Simulation summary

1. amorphous multicomponent oxide with In, Ga and Zn cations in a mole ratio of 1:1:2, In atom (bonded to 6 O; 2.66 Å from the defect) at interstitial H (charge +1; as a hydroxyl; nearest metals Zn at 2.4 Å, Zn at 2.4 Å, Zn at 2.5 Å, In at 2.7 Å and Zn at 2.8 Å): LAK on r2SCAN geometries (remark: such values missed their lab check, which had only other elements; a learned potential made the glass; includes a lasting rearrangement of the glass) ¹¹⁵In NQCC (C_Q) -248 MHz
2. amorphous multicomponent oxide with In, Ga and Zn cations in a mole ratio of 5:1:3, In atom (bonded to 5 O; 3.43 Å from the defect) at an O vacancy holding two H (charge 0; as two H on metals; the missing O was bonded to 2 In and 2 Zn; nearest metals In at 2.1 Å, Zn at 2.3 Å, In at 2.4 Å, Zn at 2.6 Å and Zn at 3.7 Å): HSE06 on r2SCAN geometries (remark: such values missed their lab check, which had only other elements; a learned potential made the glass; the sign means little, as η is near 1) ¹¹⁵In NQCC (C_Q) -188 MHz
3. amorphous InGaO_x (In/Ga = 1/2), In atom (bonded to 5 O and 1 H; to 6 O without the defect; 1.99 Å from the defect) at an O vacancy holding one H (charge -1; as H on metal; the missing O was bonded to 3 In and 1 Ga; nearest metals Ga at 1.8 Å, In at 2.2 Å, In at 2.4 Å, In at 2.7 Å and Ga at 2.8 Å): LAK on r2SCAN geometries (remark: such values missed their lab check, which had only other elements; a learned potential made the glass; metals trap two of the electrons, and in HSE06 such forms are almost never as stable as charge +1; includes a lasting rearrangement of the glass) ¹¹⁵In NQCC (C_Q) 187 MHz
4. amorphous InGaO_x (In/Ga = 1/1), In atom (bonded to 6 O at 2.03 to 2.30 Å), defect-free, melt-quenched sample 6: HSE06 on r2SCAN geometries (remark: such values missed their lab check, which had only other elements; a learned potential made the glass) ¹¹⁵In NQCC (C_Q) -252 MHz
5. amorphous InZnO_x (In/Zn = 2/1), In atom (bonded to 5 O; 3.96 Å from the defect) at interstitial H (charge -1; as H on metal; nearest metals Zn at 1.6 Å, Zn at 1.8 Å, Zn at 2.9 Å, In at 2.9 Å and In at 3.1 Å): r2SCAN meta-GGA (remark: such values missed their lab check, which had only other elements; a learned potential made the glass; usually not the lowest form at this charge) ¹¹⁵In NQCC (C_Q) -68 MHz, electric field gradient asymmetry parameter 0.73
6. amorphous multicomponent oxide with In, Ga and Zn cations in a mole ratio of 10:1:1, In atom (bonded to 6 O; 3.19 Å from the defect) at interstitial H (charge +1; as a hydroxyl; nearest metals In at 2.7 Å, In at 2.7 Å, In at 2.7 Å, In at 3.2 Å and In at 3.2 Å): HSE06 on r2SCAN geometries (remark: such values missed their lab check, which had only other elements; a learned potential made the glass; the structure isn't a minimum in HSE06) ¹¹⁵In NQCC (C_Q) -109 MHz
7. amorphous InZnO_x (In/Zn = 1/2), In atom (bonded to 5 O; 3.51 Å from the defect) at an O vacancy (charge 0; the missing O was bonded to 1 In and 3 Zn; nearest metals Zn at 1.7 Å, Zn at 1.8 Å, In at 2.2 Å, Zn at 2.7 Å and In at 3.0 Å): r2SCAN meta-GGA (remark: such values missed their lab check, which had only other elements; a learned potential made the glass; it may ionize in a larger cell; includes a lasting rearrangement of the glass) ¹¹⁵In NQCC (C_Q) -275 MHz, electric field gradient asymmetry parameter 0.64
8. amorphous multicomponent oxide with In, Ga and Zn cations in a mole ratio of 3:2:1, In atom (bonded to 5 O; 3.03 Å from the defect) at interstitial H (charge -1; as a hydroxyl; nearest metals In at 2.5 Å, In at 2.6 Å, Ga at 2.6 Å, In at 2.6 Å and In at 2.8 Å): HSE06 on r2SCAN geometries (remark: such values missed their lab check, which had only other elements; a learned potential made the glass; it may ionize in a larger cell; metals trap two of the electrons, and in HSE06 such forms are almost never as stable as charge +1) ¹¹⁵In NQCC (C_Q) -103 MHz
9. amorphous multicomponent oxide with In, Ga and Zn cations in a mole ratio of 5:1:6, In atom (bonded to 6 O; 3.92 Å from the defect) at an O vacancy holding one H (charge +1; as H on metal; the missing O was bonded to 4 Zn; nearest metals Zn at 1.9 Å, Zn at 1.9 Å, Zn at 1.9 Å, Zn at 2.2 Å and Ga at 3.4 Å): HSE06 on r2SCAN geometries (remark: such values missed their lab check, which had only other elements; a learned potential made the glass; the sign means little, as η is near 1) ¹¹⁵In NQCC (C_Q) -146 MHz
10. amorphous In-Ga oxide (In:Ga = 2:1), In atom (neighbours O at 2.13, 2.16, 2.19, 2.22, 2.25 and 2.37 Å; nearest metal In at 3.26 Å; 2.53 Å from the defect) at interstitial H (charge +1; as a hydroxyl; nearest metals In at 2.5 Å, In at 2.7 Å, In at 2.7 Å, In at 2.8 Å and In at 2.9 Å): r2SCAN meta-GGA (remark: such values missed their lab check, which had only other elements; a learned potential made the glass) ¹¹⁵In NQCC (C_Q) 180 MHz, electric field gradient asymmetry parameter 0.48
11. amorphous multicomponent oxide with In, Ga and Zn cations in a mole ratio of 2:3:1, In atom (bonded to 6 O; 3.77 Å from the defect) at interstitial H (charge +1; as a hydroxyl; nearest metals Zn at 2.5 Å, In at 2.7 Å, Zn at 2.7 Å, In at 2.8 Å and Ga at 3.1 Å): LAK on r2SCAN geometries (remark: such values missed their lab check, which had only other elements; a learned potential made the glass; includes a lasting rearrangement of the glass) ¹¹⁵In NQCC (C_Q) -242 MHz
12. amorphous In-Zn oxide (In:Zn = 5:1), In atom (neighbours O at 2.17, 2.17, 2.17, 2.18, 2.20 and 2.23 Å; nearest metal In at 3.06 Å; 3.67 Å from the defect) at an O vacancy (charge +2; the missing O was bonded to 3 In; nearest metals In at 2.3 Å, In at 2.5 Å, In at 3.0 Å, In at 3.6 Å and In at 3.7 Å): r2SCAN meta-GGA (remark: such values missed their lab check, which had only other elements; a learned potential made the glass; includes a lasting rearrangement of the glass) ¹¹⁵In NQCC (C_Q) 141 MHz, electric field gradient asymmetry parameter 0.68